{"compound": "tetragonal silver manganese aluminum selenide (Ag₂MnAlSe₄)", "space_group": "I4̄", "system": "300 K", "method": "r²SCAN+rVV10", "wavenumber below which modes carry 50% of the heat in a polycrystal with 100 nm grains [cm^-1]": 28, "wavenumber below which modes carry 90% of the heat in a polycrystal with 100 nm grains [cm^-1]": 93}
{"compound": "K2NiO2", "space_group": "I4/mmm", "method": "r²SCAN+U", "1D u_rms(K) at 0 K [Å]": 0.061, "1D u_rms(Ni) at 0 K [Å]": 0.051, "1D u_rms(O) at 0 K [Å]": 0.071}
{"compound": "Fe-langasite Ba₃Fe₃TaSi₂O₁₄", "system": "300 K", "method": "r²SCAN+U", "frequency at 50% cumulative lattice thermal conductivity [cm^-1]": 44, "frequency at 90% cumulative lattice thermal conductivity [cm^-1]": 212}
{"compound": "orthorhombic hafnium palladium silicide (HfPdSi)", "space_group": "Pnma", "system": "hole-type charge carriers", "method": "HSE06 + SOC", "Seebeck coefficient S at T = 600 K and doping concentration 1e+18 cm⁻³ [μV/K]": -1, "Seebeck coefficient S at T = 600 K and doping concentration 1e+19 cm⁻³ [μV/K]": 1, "Seebeck coefficient S at T = 600 K and doping concentration 1e+20 cm⁻³ [μV/K]": 18, "Seebeck coefficient S at T = 600 K and doping concentration 1e+21 cm⁻³ [μV/K]": 60}
{"compound": "monoclinic SbAsO₄", "space_group": "P2₁/m", "system": "hole-type charge carriers", "method": "r²SCAN + SOC", "Seebeck coefficient S at T = 600 K and doping concentration 1e+18 cm⁻³ [μV/K]": 739, "Seebeck coefficient S at T = 600 K and doping concentration 1e+19 cm⁻³ [μV/K]": 541, "Seebeck coefficient S at T = 600 K and doping concentration 1e+20 cm⁻³ [μV/K]": 344, "Seebeck coefficient S at T = 600 K and doping concentration 1e+21 cm⁻³ [μV/K]": 159}
{"compound": "monoclinic barium strontium calcium selenide (Ba₂SrCaSe₄)", "space_group": "P2/m", "method": "r²SCAN+rVV10", "phonon cutoff frequency [cm^-1]": 217, "maximum ω_LO(Γ) [cm^-1]": 217, "mean vibrational frequency [cm^-1]": 115, "Θ_D from the first moment of the phonon DOS [K]": 221, "largest frequency gap in the phonon band structure [cm^-1]": 0, "energy of zero-point lattice vibrations [meV atom⁻¹]": 21.4}
{"compound": "TiRuRhAl", "space_group": "F-43m", "method": "HSE06 + SOC", "intrinsic Seebeck coefficient at 300 K with DOS scattering [μV/K]": 693, "intrinsic Seebeck coefficient at 600 K with DOS scattering [μV/K]": 357, "intrinsic Seebeck coefficient at 900 K with DOS scattering [μV/K]": 256}
{"compound": "cubic hafnium zinc nitride (Hf₃Zn₃N)", "space_group": "Fd3̄m", "system": "Zn 2p XPS peak, reference: zinc, in space group 194", "method": "DFT-r2SCAN", "binding energy with respect to E_F [eV]": 1021.38, "XPS chemical shift [eV]": -0.42, "initial-state contribution to the binding energy shift [eV]": -0.20, "core-level shift due to final-state effects [eV]": -0.22}
{"compound": "Ga3AlN4", "space_group": "Cm", "method": "DFT-r2SCAN", "directionally averaged linear thermal expansion coefficient α_L at 100 K [10⁻⁶/K]": 0.6, "directionally averaged linear thermal expansion coefficient α_L at 200 K [10⁻⁶/K]": 2.2, "directionally averaged linear thermal expansion coefficient α_L at 300 K [10⁻⁶/K]": 3.6, "directionally averaged linear thermal expansion coefficient α_L at 400 K [10⁻⁶/K]": 4.5, "directionally averaged linear thermal expansion coefficient α_L at 500 K [10⁻⁶/K]": 5.0, "directionally averaged linear thermal expansion coefficient α_L at 700 K [10⁻⁶/K]": 5.6}
{"compound": "trigonal calcium magnesium phosphide (CaMg₂P₂)", "space_group": "P3̄m1", "system": "600 K", "method": "DFT-r2SCAN", "frequency at 50% cumulative lattice thermal conductivity [cm^-1]": 100, "frequency at 90% cumulative lattice thermal conductivity [cm^-1]": 205}
{"compound": "Bi3ScO6", "space_group": "P21/c", "system": "electrons", "method": "HSE06 + SOC", "(PF/τ)_max (300 K) [×10¹⁰ W/(m K² s)]": 7.7, "(PF/τ)_max (600 K) [×10¹⁰ W/(m K² s)]": 18, "(PF/τ)_max (900 K) [×10¹⁰ W/(m K² s)]": 28}
{"compound": "monoclinic Zn₂TeS", "space_group": "Cm", "method": "r²SCAN + SOC", "Seebeck coefficient along the maximum-conductivity direction at zero doping and T = 900 K [μV/K]": 56, "zero-doping Seebeck coefficient at 900 K in the second most conductive principal direction [μV/K]": -748, "intrinsic Seebeck coefficient along the least conductive principal axis at 900 K [μV/K]": -890}
{"compound": "monoclinic calcium chromium ruthenium oxide (Ca₂CrRuO₆)", "space_group": "P2₁/c", "method": "r²SCAN+U and HSE06", "wavenumber of the most intense infrared band [cm^-1]": 569, "IR intensity of the most intense mode [km/mol]": 2243, "sum of IR intensities [km/mol]": 14713, "frequency of the highest polar LO mode [cm^-1]": 772}
{"compound": "tetragonal barium strontium tin oxide (Ba₄SrSn₅O₁₅)", "space_group": "P4/mmm", "method": "DFT-r2SCAN", "wavenumber of the most intense infrared band [cm^-1]": 250, "IR intensity of the most intense mode [km/mol]": 3388, "sum of IR intensities [km/mol]": 19908, "frequency of the highest polar LO mode [cm^-1]": 796}
{"compound": "tetragonal Mg₂B₂₄C", "space_group": "P4̄n2", "system": "negative charge carriers (e⁻)", "method": "HSE06 + SOC", "Seebeck coefficient S at T = 900 K and doping concentration 1e+18 cm⁻³ [μV/K]": -624, "Seebeck coefficient S at T = 900 K and doping concentration 1e+19 cm⁻³ [μV/K]": -426, "Seebeck coefficient S at T = 900 K and doping concentration 1e+20 cm⁻³ [μV/K]": -240, "Seebeck coefficient S at T = 900 K and doping concentration 1e+21 cm⁻³ [μV/K]": -104}
{"compound": "rhombohedral Ba₃AgSbO₆", "space_group": "R3̄c", "method": "DFT-r2SCAN", "wavenumber of the most intense Raman band [cm^-1]": 605, "integrated intensity of the strongest Raman line as a percentage of the total": 42, "Raman scattering efficiency S of the strongest mode [×10⁻⁹ per cm per sr]": 110, "Raman efficiency (total) [×10⁻⁹ per cm per sr]": 260, "orientationally averaged clamped-ion permittivity": 4.03}